DFT results

compound  space group  method  density of states at the Fermi energy [per eV per atom]
ZnAuY2  P4/mmm, #123  r2SCAN meta-GGA  0.58
Ga2SrAs2  R-3m, #166  r2SCAN+rVV10  0.001
SrCaMg2Sn2  P3m1  r2SCAN meta-GGA  0.076
V2NbB4  Immm, #71  r2SCAN meta-GGA  0.37
Hf4CS5  C2/m, #12  r2SCAN meta-GGA  0.30
PtPdMgSc  F-43m, #216  r2SCAN meta-GGA  0.56
CeCoIn5  P4/mmm  r2SCAN meta-GGA  0.47
Al8Cu2Co3  Cmmm, #65  r2SCAN meta-GGA  0.32
In2Eu3O7  Cmc2_1, #36  r2SCAN meta-GGA  1.00
IrBaAs2  Cmcm, #63  r2SCAN meta-GGA  0.35
W3Co3C  Fd-3m  r2SCAN meta-GGA  0.75
Y5Cu2Bi  I4/mcm  r2SCAN meta-GGA  0.95
Ag3PdSr  P2_1/m, #11  r2SCAN meta-GGA  0.30
PdSiTe4  Cmc2_1, #36  r2SCAN+rVV10  0.29
RhTi2Te4  C2/m  r2SCAN meta-GGA  0.47
Au6GaGe  P-1  r2SCAN meta-GGA  0.25